Simulation summary

the reaction Al(CH3CH(CH2)CH3)(Me-amd)* → Al(CH3CH(CH2)CH3)* + Me-amd* on Al/Ru-terminated RuAl(110), Me-amd: N,N'-dimethylacetamidinate by optB88-vdW//rev-vdW-DF2 (remark: the same calculation in rev-vdW-DF2 missed its lab check) -> Ea from the adsorbed reactant 0.33 eV
In-Zn-O in the amorphous phase (In:Zn at. ratio 1:3), O atom (bonded to 1 In and 3 Zn; 3.94 Å from the defect) at an O vacancy (charge 0; the missing O was bonded to 2 In and 2 Zn; nearest metals In at 1.5 Å, In at 2.0 Å, Zn at 2.5 Å, Zn at 2.9 Å and Zn at 3.0 Å) by HSE06 on r2SCAN geometries (remark: such values missed their lab check; a learned potential made the glass; includes a lasting rearrangement of the glass) -> ¹⁷O quadrupole coupling constant (C_Q) 3.74 MHz
wurtzite AlN (P63mc, No. 186), (Ca(Al) + Ge(Al)) complex, charge +1, spin 1/2, about C1 symmetry, nucleus: Ca with 5 N at 2.17 to 2.90 Å, part of the defect, 2.21 Å from the atom with the most spin by HSE06 (remark: the isotropic part lacks core polarization) -> smallest-magnitude principal value of the ⁴³Ca hyperfine tensor -11.2 MHz, intermediate-magnitude principal value of the ⁴³Ca hyperfine tensor -11.2 MHz, principal ⁴³Ca hyperfine coupling largest in magnitude -36.1 MHz
Ga-Zn-O in the amorphous phase (Ga:Zn at. ratio 1:5), O atom (neighbours Zn at 1.86 Å (which has 2 O), Zn at 1.92 Å (4 O), Zn at 1.92 Å (4 O); 3.04 Å from the defect) at an O vacancy holding one H (charge 0; as H on metal; the missing O was bonded to 1 Ga and 3 Zn; nearest metals Zn at 1.6 Å, Ga at 1.9 Å, Zn at 2.3 Å, Zn at 2.3 Å and Ga at 3.2 Å) by r2SCAN (remark: not checked against measurements; a learned potential made the glass; it may ionize in a larger cell; this form is never the stable one in HSE06) -> isotropic component of the ¹⁷O hyperfine tensor -55.8 MHz, smallest-magnitude principal value of the ¹⁷O hyperfine tensor -48.3 MHz, oxygen-17 principal hyperfine parameter A of intermediate magnitude -48.4 MHz, ¹⁷O HFC tensor principal value of greatest magnitude -70.6 MHz
GaP (F-43m), recoiling Ga atom, bonded to 4 P, 144-atom cell at 0 K, kicked along [-1 1 0.2], 43° from pointing at a bonded neighbour, on a line that passes 0.5 Å from the Ga atom 3.8 Å ahead, one trajectory after a recoil of 13.1 eV by r2SCAN molecular dynamics -> distance of the primary knock-on atom (PKA) from its initial position at 59.57 fs 2.55 Å, distance of the primary knock-on atom (PKA) from its initial position at 88.94 fs 3.06 Å, distance of the primary knock-on atom (PKA) from its initial position at 130.65 fs 3.54 Å, distance of the primary knock-on atom (PKA) from its initial position at 196.67 fs 3.94 Å, distance of the primary knock-on atom (PKA) from its initial position at 290.58 fs 4.21 Å, distance of the primary knock-on atom (PKA) from its initial position at 436.68 fs 4.87 Å
bilayer of BiTeCl (Cl-Bi-Te from the bottom) on BiTeCl (Te-Bi-Cl from the bottom) in AbC AbC stacking, site letters run upward through the stack, cations lowercase and anions uppercase by rev-vdW-DF2 (remark: not checked against measurements) -> interlayer shear phonon frequency with the layers treated as rigid 14.5 1/cm, ω_LBM (rigid layers) 22.5 1/cm
low-density a-InGaZnO4 (ρ = 5.24 g/cm³), O atom (neighbours Zn at 1.95 Å (which has 3 O), Ga at 1.97 Å (5 O), Zn at 2.02 Å (5 O), In at 2.26 Å (4 O); H at 2.12 Å; 2.12 Å from the defect) at an O vacancy with one H 3.9 Å away (charge 0; as H on metal; the missing O was bonded to 1 In, 2 Ga and 1 Zn; the metals nearest to the vacant site are In at 2.0 Å, Zn at 2.3 Å, Zn at 2.4 Å, In at 2.6 Å and Zn at 3.5 Å) by LAK on r2SCAN geometries (remark: not checked against measurements; a learned potential made the glass; it may ionize in a larger cell; this form is never the stable one in HSE06) -> isotropic component of the ¹⁷O hyperfine tensor -81.0 MHz, smallest-magnitude principal value of the ¹⁷O hyperfine tensor -71.0 MHz, oxygen-17 principal hyperfine parameter A of intermediate magnitude -71.0 MHz, ¹⁷O HFC tensor principal value of greatest magnitude -100 MHz
single F atom adsorbed on Rh(110) by transition-state theory on RPBE with PBEsol's prefactor (remark: the same calculation in r2SCAN+rVV10 missed its lab check on barriers) -> per-path rate constant for hopping in the direction with the second-lowest barrier at 25 °C 1.8e+09 s⁻¹, per-path rate constant for hopping in the direction with the second-lowest barrier at 100 °C 8.2e+09 s⁻¹, per-path rate constant for hopping in the direction with the second-lowest barrier at 250 °C 4.7e+10 s⁻¹, per-path rate constant for hopping in the direction with the second-lowest barrier at 400 °C 1.2e+11 s⁻¹
HfC (Fm-3m), W migration by the vacancy mechanism, on Hf's site, paired with a vacancy of Hf by optB86b-vdW on r2SCAN geometries (remark: the same calculation in r2SCAN missed its lab check; a lower path may be missing) -> activation energy of diffusion at a fixed vacancy concentration 5.38 eV
tetragonal BaTiO3, Pt(Ba) defect by DD-RSH-CAM (remark: the perfect host is probably unstable at 0 K) -> zero-phonon line (ZPL) for electron capture at q = +1 2.55 eV, relaxation energy for electron capture in charge state +1 1.18 eV, mean phonon energy Eph for capture of an electron by the +1 charge state 73 meV, lower limit of the Huang-Rhys parameter for electron capture at q = +1 16.2, classical CC-diagram barrier to nonradiative electron trapping by a defect of charge +1 0.40 eV, luminescence peak if a centre of charge +1 captures an electron radiatively 1.37 eV
hydroxylated hexagonal La2O3(0001) at a coverage of 10.0 OH per nm², band of the bend of OH bonded to two La (mixed with the bend of OH bonded to three La; the 2nd highest in wavenumber of 3 such; one mode per cell) at the reacting site before the step O-H* + MoO2Cl2 → O-MoO2Cl* + HCl, slab model with a cell area of 1.2 nm² by r2SCAN+rVV10 (remark: such values missed their lab check in r2SCAN+rVV10; one of several forms of this termination) -> harmonic vibrational wavenumber ν̃ 628 1/cm, harmonic band position after H → D exchange 467 1/cm
MoF6* → MoF5* + F* over Si-terminated Mo3Si(110) in the presence of 3.0 N(CH3)2 per nm², periodic surface cell of 1.35 square nanometres by r2SCAN+rVV10//rev-vdW-DF2 (remark: the same calculation in rev-vdW-DF2 missed its lab check on clean surfaces' barriers; the layer rearranges into a higher form than its reference, and a lower one may exist) -> Ea from the adsorbed reactant 0.57 eV, transition-state destabilisation relative to the clean surface, both energies referenced to the gas (positive = less stable) -0.39 eV
iodine transfer to the surface (SiI2* → SiI* + I*) on Si-terminated NbSi2(10-12) with an initial Si adatom density of 15.6 nm⁻², periodic surface cell of 1.53 square nanometres by RPBE//rev-vdW-DF2 (remark: the layer has a lower arrangement that the search missed; the surface itself rearranges; the layer is metastable; the clean surface's value is doubtful) -> transition-state destabilisation relative to the clean surface, both energies referenced to the gas (positive = less stable) 0.06 eV
dissociation of Ir(acac)(CO)2* into Ir(CO)2* and acac* on Ir(111) holding 23.0 B adatoms per nm², 1.61 nm² cell, acac: acetylacetonate by harmonic transition-state theory on r2SCAN+rVV10//rev-vdW-DF2 (remark: the same calculation in rev-vdW-DF2 missed its lab check on clean surfaces' barriers; the layer has a lower arrangement that the search missed; the search may have missed a lower arrangement of the layer; DFT didn't follow the whole path; may be too fast, as any rise to the separated fragments isn't counted) -> 200 °C forward rate constant, log10(k/s⁻¹) 5.7, 300 °C forward rate constant, log10(k/s⁻¹) 7.2, 400 °C forward rate constant, log10(k/s⁻¹) 8.2, log10 of the probability of reaction per surface impingement from the gas at 300 °C 0.0
reaction Al(N(CH3)2)(hfac)* → Al(N(CH3)2)* + hfac* on Al/Cu-terminated η2-CuAl(001) (axes b < c < a), hfac: hexafluoroacetylacetonate by rev-vdW-DF2 (remark: this method puts whole depositions too far uphill) -> ΔrE for separately adsorbed species 0.81 eV
wurtzite GaN, (Al(Ga) + Li(Ga)) complex, charge -2, atom: Al with 4 N at 1.82 to 1.91 Å, part of the defect by HSE06 ΔSCF on r2SCAN geometries (remark: such values missed their lab check, which had only other elements) -> Al 2p core-level binding energy shift relative to substitutional Al on the Ga site in charge state 0 -1.04 eV